Calculated properties

compound & symmetry & theory & result \\
\hline
tetragonal HfTe (hafnium telluride) & P4/nmm & r2SCAN+rVV10 & shear modulus 37.3 GPa; E 91.0 GPa; Poisson's ratio ν 0.22; theoretical density 10.3 g/cc; bulk modulus under hydrostatic loading 38.2 GPa; universal elastic anisotropy (AU) 2.5 \\
Ca2Zn4Ge3Si & P-4m2 & r2SCAN & real part of the relative permittivity at 633 nm 15; absorptive part ε2 of the complex permittivity for 633 nm light 18 \\
triclinic C20H13IO2S & P-1 & r2SCAN+rVV10 & unsigned quadrupole coupling constant (QCC) of I 1823 MHz; maximum iodine nuclear quadrupole resonance (NQR) frequency 547 MHz \\
tetragonal Mg-Zr compound Mg5Zr4 & I4/mmm & r2SCAN & minimum Zr–Zr interatomic distance 3.07 Å; minimum Mg–Mg interatomic distance 3.08 Å \\
tetragonal Sr-Ti-Pd compound SrTiPd6 & P4/mmm & r2SCAN & width of the hyperbolic region 0.00 eV; mean imaginary dielectric constant ε₂ due to interband transitions at wavelengths of 800 to 2500 nm 24 \\
tetragonal Mg-Ni-Sn compound MgNiSn & P4/nmm & r2SCAN & mean Bader effective charge QB of Mg 1.56 e; mean Bader effective charge QB of Ni -0.79 e; mean Bader effective charge QB of Sn -0.78 e \\
AgMgMnCl6 & P-31c & r2SCAN+U & DOS at the Fermi level 0.24 per eV per atom \\
monoclinic Sr3CaIr2O9 (strontium calcium iridium oxide) & P2_1/c & r2SCAN & shear modulus 63.4 GPa; E 166 GPa; Poisson's ratio ν 0.31; theoretical density 6.98 g/cc; bulk modulus under hydrostatic loading 146 GPa; universal elastic anisotropy (AU) 0.35 \\
monoclinic In5GaS7 (indium gallium sulfide) & P2_1/m & r2SCAN & effective mass of electrons 0.39 m_e \\
Rb4ZnSi2O7 & P-1 & r2SCAN & electron density-of-states effective mass 0.52 m_e; effective DOS Nc (T = 300 K) 9.4e+18 per cm³; splitting between the lowest and second-lowest conduction bands 1.81 eV; hole effective mass 9.2 m_e; hole DOS effective mass 15 m_e; effective valence band density of states (300 K) 1.4e+21 per cm³ \\
monoclinic Ca2GaGeP & P2_1/m & r2SCAN+rVV10 & n(Ga 4s) per atom summed over filled states 1.1; occupied Ga 4s band center relative to the valence band maximum -7.45 eV; n(Ga 4p) per atom summed over filled states 2.2; n(Ge 4s) per atom summed over filled states 1.5; occupied Ge 4s band center relative to the valence band maximum -8.17 eV; n(Ge 4p) per atom summed over filled states 3.5 \\
tetragonal La2Pt3AlGe4 (lanthanum platinum aluminum germanide) & P-4m2 & r2SCAN & atomic volume 20 Å3/atom \\
tetragonal Ta2Si (ditantalum silicide) & I4/mcm & r2SCAN & L* (CIELAB colour) 77; CIELAB a* -1; CIELAB b* (+ yellow, − blue) 0.00; metric chroma C*ab 1 \\
monoclinic SrAuO2 (strontium gold oxide) & C2/m & r2SCAN & energy above hull (E_hull) 49 meV/atom; cohesive energy 4.41 eV per atom; theoretical density 8.31 g/cc; formation energy E_f calculated with spin–orbit coupling (SOC) -1.696 eV per atom \\
LaMgAgGe2 & I-4m2 & r2SCAN & maximum ρλ over the transport axes 24.1 ×10⁻¹⁶ Ω m² \\
hexagonal Zr-Pd-Zn compound ZrPd2Zn3 & P6/mmm & r2SCAN & bulk elastic modulus 144 GPa \\